Calculated properties

compound & symmetry & system & functional & remark & result \\
\hline
Hf$_{2}$CoSn & P2$_{1}$/m, #11 & (010)-oriented surface, 7.2 Å thin film & DFT (r2SCAN) & - & average distance from each atom to its closest neighbor 2.490 angstrom; geometric slab thickness excluding atomic radii 6.092 angstrom; shortest nearest-neighbor distance 2.362 angstrom \\
SnPtS$_{3}$Se & Cm, #8 & 2D sheet, 2-layer slab & r2SCAN+D3(BJ) & - & average distance from each atom to its closest neighbor 2.457 angstrom; thickness between the outermost atoms 8.925 angstrom; mean layer spacing 5.789 angstrom \\
CoCu$_{3}$In$_{6}$ & P3m1, #156 & (11-20)-oriented surface, 4.5 Å thin film & DFT (r2SCAN) & - & average distance from each atom to its closest neighbor 2.633 angstrom; geometric slab thickness excluding atomic radii 3.087 angstrom; shortest nearest-neighbor distance 2.569 angstrom \\
SrMgAu & Pnma, #62 & (010)-oriented surface, 6.7 Å thin film & DFT (r2SCAN) & - & average distance from each atom to its closest neighbor 2.924 angstrom; geometric slab thickness excluding atomic radii 4.558 angstrom; shortest nearest-neighbor distance 2.783 angstrom \\
ordered PbS$_{0.2}$Te$_{0.8}$ & R-3m, #166 & (11-20)-oriented surface, 4.5 Å thin film & hybrid DFT (HSE06) & - & average distance from each atom to its closest neighbor 2.930 angstrom; geometric slab thickness excluding atomic radii 2.406 angstrom; shortest nearest-neighbor distance 2.710 angstrom \\
CrCo3 & Pm-3m & (111) surface, 6.0 Å film & DFT (PBEsol) & doubtful & average distance from each atom to its closest neighbor 2.404 angstrom; geometric slab thickness excluding atomic radii 3.947 angstrom; shortest nearest-neighbor distance 2.396 angstrom \\
Hf$_{2}$Te & C2/m, #12 & (100)-oriented surface, 22.6 Å thin film & DFT (r2SCAN) & - & average distance from each atom to its closest neighbor 2.927 angstrom; geometric slab thickness excluding atomic radii 20.47 angstrom; shortest nearest-neighbor distance 2.866 angstrom \\
V$_{4}$SiSe$_{8}$ & F-43m, #216 & (001)-oriented surface, 14.9 Å thin film & DFT (PBEsol) & - & average distance from each atom to its closest neighbor 2.363 angstrom; geometric slab thickness excluding atomic radii 12.77 angstrom; shortest nearest-neighbor distance 2.330 angstrom \\
TiGe & - & thin (001)-oriented layer, approx. thickness 9 Å, Hf instead of the outermost Ti & DFT (PBEsol) & - & average distance from each atom to its closest neighbor 2.578 angstrom; thickness between the outermost atoms 7.839 angstrom; nearest-neighbor distance between a substituted site and the rest of the film 2.616 angstrom \\
MgCdS2 & Pmmn & (010) surface, 13.2 Å film & hybrid DFT (HSE06) & - & average distance from each atom to its closest neighbor 2.604 angstrom; geometric slab thickness excluding atomic radii 10.81 angstrom; shortest nearest-neighbor distance 2.499 angstrom \\
YNi$_{2}$Sb$_{2}$ & P4/nmm, #129 & (100)-oriented surface, 8.7 Å thin film & DFT (r2SCAN) & - & average distance from each atom to its closest neighbor 2.557 angstrom; geometric slab thickness excluding atomic radii 7.341 angstrom; shortest nearest-neighbor distance 2.421 angstrom \\
GaAl$_{2}$As$_{2}$Sb & Imm2, #44 & (010)-oriented surface, 18.5 Å thin film & hybrid DFT (HSE06) & - & average distance from each atom to its closest neighbor 2.488 angstrom; geometric slab thickness excluding atomic radii 17.00 angstrom; shortest nearest-neighbor distance 2.445 angstrom \\
VNi & P4/mmm, #123 & (110)-oriented surface, 10.6 Å thin film & DFT (r2SCAN) & - & average distance from each atom to its closest neighbor 2.457 angstrom; geometric slab thickness excluding atomic radii 8.748 angstrom; shortest nearest-neighbor distance 2.425 angstrom \\
SrLaGa$_{2}$ & P2$_{1}$/m, #11 & (010)-oriented surface, 6.5 Å thin film & DFT (r2SCAN) & - & average distance from each atom to its closest neighbor 2.875 angstrom; geometric slab thickness excluding atomic radii 4.702 angstrom; shortest nearest-neighbor distance 2.528 angstrom \\
HgZn$_{2}$S$_{2}$Se & R3m, #160 & (11-20)-oriented surface, 5.9 Å thin film & hybrid DFT (HSE06) & - & average distance from each atom to its closest neighbor 2.355 angstrom; geometric slab thickness excluding atomic radii 4.746 angstrom; shortest nearest-neighbor distance 2.268 angstrom \\
NbO$_{2}$ & P-1, #2 & (100)-oriented surface, 8.3 Å thin film & DFT (r2SCAN) & - & average distance from each atom to its closest neighbor 1.923 angstrom; geometric slab thickness excluding atomic radii 7.223 angstrom; shortest nearest-neighbor distance 1.855 angstrom \\